Calculated properties

Q: What does r2SCAN + transition-state theory with a kT/h prefactor give for a regular Zn-O bond near the interface of amorphous Al2O3 on amorphous InGaZn4O7 (0.2 Å into the amorphous Al2O3 from interface 1, total charge 0, reaction: among the atoms of Zn-O + HF, a step that breaks Zn-O, O-H, O-Al, Al-O, Al-O, Al-O, Al-O and F-H and forms Ga-O, O-Al, O-Al, O-Al, Al-O, Al-F, Al-O, Al-O, Al-O, Al-F, Al-O and O-H) (remark: one path at one site in one model; a more direct path may be much lower; an end point may not be fully relaxed; more than one step, with one saddle converged; the products have a lower arrangement; not checked against measurements)?
A: The log10 of the zero-point-corrected reverse rate per second (at 125 °C) is 3.9 and the log10 of the zero-point-corrected reverse rate per second (at 400 °C) is 7.8.

Q: What does PBE0-D3(BJ)//ωB97X-D3(BJ) give for the gas-phase dissociative ionization e⁻ + SnCp(OH) → SnCp⁺ + OH + 2 e⁻ (remark: not checked against measurements)?
A: The thermochemical threshold energy at 0 K is 9.04 eV.

Task: estimate the r2SCAN on r2SCAN+rVV10 geometries result for an O atom (in C10H12HfLaO3; bonded to H and Hf; accepting an H bond from O) of the adsorbed product of the step Hf-O-H* + LaCp3 → Hf-O-La(C5H5)2* + CpH (earlier: HfCl4 binds at O-H and loses Cl as HCl, then H2O replaces the grafted group's Cl with OH, releasing HCl (three times)) on silanol-terminated SiO2 (α-cristobalite, (101) face) with 4.9 single ≡Si–OH sites per nm² (0.61 nm⁻² coverage) (remark: the product may have lower forms).
Answer: Bader charge of O (ground state) -1.31 e, Bader charge of O (with the core hole, counting its charge) -0.93 e and adsorbate's gain of Bader electrons with the core hole (which overstates the charge transfer) 0.15

Q: What does HSE06 hybrid DFT give for the point defect N_i in diamond (C) (charge 0, spin 1/2, about C2v symmetry, nucleus: C with 1 N at 1.38 Å and 3 C at 1.49 to 1.60 Å, 2.17 Å from the atom with the most spin, mean of 2 alike)?
A: The principal ¹³C hyperfine value (smallest in size) is 53.2 MHz, the principal ¹³C hyperfine value (middle in size) is 54.6 MHz, the principal ¹³C hyperfine value (largest in size) is 69.4 MHz and the core-polarization part of the isotropic ¹³C hyperfine coupling is -3.48 MHz.

Task: estimate the HSE06 on r2SCAN geometries result for an O atom (bonded to 3 In and 1 Ga at 1.87 to 2.32 Å) in amorphous phase of InGaZnO4 (270 K/ps quench) (non-defective cell, melt-quench realization 8) (remark: such values missed their lab check; a learned potential made the glass).
Answer: quadrupole coupling C_Q of ¹⁷O -2.81 MHz

Q: What does HISS give for interstitial O in amorphous In-Ga oxide (In:Ga = 3:1) (at a site where it rests at charge 0 as a peroxide ion, with O bonded to In at 2.12 Å, In at 2.13 Å, In at 2.63 Å, and O bonded to In at 2.16 Å, In at 2.41 Å, In at 2.54 Å) (remark: a learned potential made the glass; not checked against measurements, and a related check on crystals missed; a single hole may be bound too weakly; one site in one model)?
A: The effective correlation energy U is -0.87 eV.

Task: estimate the DFT-LDA result for La-doped polar orthorhombic Hf0.5Zr0.5O2 (Pca2₁) with La on 6.25% of cation sites and charge-compensating vacancies on 1.56% of O sites ((001) film, +3% biaxial strain, Hf15Zr15La2O63 SQS cell, single domain, axis 1 = long axis, axis 3 ∥ P (fluorite reference)) (remark: not checked against measurements).
Answer: elastic constant C11 207 GPa, elastic constant C22 328 GPa, elastic constant C33 312 GPa, elastic constant C23 101 GPa, elastic constant C13 68 GPa and elastic constant C12 54 GPa

Task: estimate the ωB97M-V//ωB97X-D3(BJ) result for the gas-phase dissociation GeMeF3⁺ → GeMeF2⁺ + F (remark: not checked against measurements).
Answer: dissociation energy at 0 K 1.78 eV